- NiCr₃P₆O₂₄ (P1, no. 1): HSE06 calculated band gap 0.64 eV
- RhNbTa₂ (P4/mmm, no. 123): r²SCAN shortest Ta–Rh bond length 2.79 Å, shortest Ta–Nb bond length 2.81 Å
- PtTi₂HfN (P4/mmm, no. 123): r²SCAN mean atoms-in-molecules (AIM) charge on Hf 1.78 e, mean atoms-in-molecules (AIM) charge on Ti 1.47 e, mean atoms-in-molecules (AIM) charge on Pt -2.70 e, mean atoms-in-molecules (AIM) charge on N -2.03 e
- YLaO₃ (P2₁/m, no. 11): r²SCAN mean atoms-in-molecules (AIM) charge on La 2.14 e, mean atoms-in-molecules (AIM) charge on Y 2.14 e, mean atoms-in-molecules (AIM) charge on O -1.43 e
- CaZr2H7 (I4mm): r²SCAN R(450 nm) 37 %, R(550 nm) 36 %, R(633 nm) 38 %, R(650 nm) 40 %
- ZnIr₃Y₂Ge₄ (P-4m2, no. 115): r²SCAN small-sphere absorption in water over the 400–700 nm range 21 μm²/μm³, small-sphere absorption in water over the 700–1350 nm range 5.8 μm²/μm³
- Al₃CoY₃Si₂ (P-62m, no. 189): r²SCAN formation energy -0.72 eV atom⁻¹
- Ba2MgIn2As4 (C2/m): r2SCAN+rVV10 atomic volume 27.5 Å3/atom
- ordered FeTe₀.₅Se₁.₅ (Pm, no. 6): r²SCAN Fe spin moment magnitude (with SOC) 3.19 μ_B
- Laves phase Fe₃U₂Ge: r²SCAN Fermi-level density of states g(EF) in the presence of SOC 1.12 per eV per atom
- SiH (P-3m1, no. 164): r2SCAN+rVV10 Si 3p PDOS per atom integrated over occupied states 2.7, VBM-referenced center of mass of the occupied Si 3p partial DOS -3.12 eV, H 1s PDOS per atom integrated over occupied states 1.1, VBM-referenced center of mass of the occupied H 1s partial DOS -4.53 eV
- Bi₄PdRhBa₂ (Amm2, no. 38): r2SCAN+rVV10 density of electronic states at εF 0.39 per eV per atom
- AgFr₂AsI₆ (Fm-3m, no. 225): r2SCAN+rVV10 shortest As–I bond length 2.87 Å, shortest Ag–I bond length 2.96 Å, shortest Fr–I bond length 4.13 Å
- ZnLi₄TeO₆ (C2, no. 5): r²SCAN energy separation ΔE to the next valence band 0.06 eV
- Hg₂AgSrF₈ (I-4m2, no. 119): r²SCAN atomic volume 14.4 Å3/atom
- H-type La₂Si₂O₇: r²SCAN La 5d PDOS per atom integrated over occupied states 1.1, VBM-referenced center of mass of the occupied La 5d partial DOS -2.58 eV, La 4f PDOS per atom integrated over occupied states 0.2, VBM-referenced center of mass of the occupied La 4f partial DOS -1.62 eV, Si 3p PDOS per atom integrated over occupied states 0.9, VBM-referenced center of mass of the occupied Si 3p partial DOS -3.79 eV